With r2SCAN+rVV10, we obtain for the reaction Al(CH3COO)* + F* + CH3COOH(g) → Al(CH3COO)2* + HF(g) at the added Al atom (originally bonded to 5 F) on α-AlF3(01-12) with one added AlF3 unit (1.92 nm² cell) (remark: not checked against measurements; a state may be metastable) a reaction energy of the ligand uptake step of -0.92 eV. Calculations on the reaction HfBr* + F* + HBr(g) → HfBr2* + HF(g) at a top Hf atom (originally bonded to 6 F; already out on the surface, 6.3 Å from its lattice site) on fluorinated monoclinic HfO2(-111), with 18.3 F per nm² (in a rebuilt form of the surface, 1.31 nm² cell) with r2SCAN+rVV10 (remark: not checked against measurements; the surface has many rebuilt forms, and lower ones may exist; the surface is metastable, as it has a lower form) yield a reaction energy of the ligand uptake step of 0.26 eV.